First-principles data

Crystal & System & Theory & Remark & r(Ga-C) [angstrom] & Ga–O(surf) bond length [angstrom] & Vertical offset Δz from the highest non-H atom of the pre-adsorption surface [angstrom] \\
\hline
bare (111) face of Cu$_{2}$O & Ga atom (in C4H10Ga; bonded to 2 C, and to 2 O of the surface) of reacted GaEt3 (split into C4H10Ga (on O) and C2H5CuO (with CuO from the slab, with no bond to the surface)), adsorption density 0.81 nm⁻² & r²SCAN+rVV10 & another termination may be more stable; the surface is metastable, as it has a lower form; includes a rearrangement of the slab; other products may be lower & 1.98 & 1.98 & 1.4 \\